Calculated properties

* Mo((CH3)3CN)2Cl2* → Mo((CH3)3CN)Cl2* + (CH3)3CN* on Mo(110) with 14.3 Zn nm⁻² preadsorbed, lateral cell area: 1.75 nm²: rev-vdW-DF2 (remark: this method missed its lab check on clean surfaces' barriers; an adsorbed state may be short-lived; the barrier may be far too high, as the top wasn't joined to the reactant; no saddle, as the path falls straight to the products) proposed-path barrier height above the adsorbed initial state 1.16 eV